PBE predicts that hexagonal CoGeMn in P63/mmc has a crystallographic density Dx of 8.31 g/cm^3, an energy relative to the most stable decomposition products of 32 meV per atom, an atomization energy per atom of 4.38 eV/atom and a density of states at the Fermi energy of 0.77 per eV per atom.
r2SCANh gives NaLiMgSe2 in P3m1 a formation enthalpy of -1.46 eV/atom.
r2SCAN gives Li3La2N3 (lithium lanthanum nitride) in R-3m a formation enthalpy of -0.95 eV/atom.
r2SCAN predicts that Cs4Si5 (cesium silicide) in I4 has a net spin moment of 0.00 μ_B/atom.
r2SCAN+rVV10 gives BaMg5Sb4 in I-4m2 a crystallographic density Dx of 4.15 g/cm^3, an energy relative to the most stable decomposition products of 33 meV per atom and an atomization energy per atom of 2.94 eV/atom.
r2SCAN gives RaNiMn2O6 (radium nickel manganese oxide) in P-31m a formation enthalpy of -2.14 eV/atom.
r2SCAN+U gives Fe7V3O16 (iron vanadium oxide) in Cm a crystallographic density Dx of 4.76 g/cm^3 and an energy relative to the most stable decomposition products of 68 meV per atom.
PBE predicts that Zr5RuSb3 (zirconium ruthenium antimonide) in P63/mcm has a net spin moment of 0.00 μ_B/atom.